Calculated properties

W₃Tl on amorphous ZrO₂ by r²SCAN (remark: a learned potential made the glass) -> separated-electrode WF 4.254 eV, unrelaxed Wad 0.959 J/m2
crystalline Hf₃NbN₄ on amorphous ZrO₂ by r²SCAN (remark: a learned potential made the glass) -> separated-electrode WF 2.708 eV, unrelaxed Wad 2.933 J/m2
crystalline V3HfN4 on amorphous HfSiO4 by r²SCAN (remark: a learned potential made the glass) -> separated-electrode WF 3.027 eV, unrelaxed Wad 1.301 J/m2
AlFe on amorphous HfO₂ by r²SCAN (remark: a learned potential made the glass) -> separated-electrode WF 4.124 eV, unrelaxed Wad 2.076 J/m2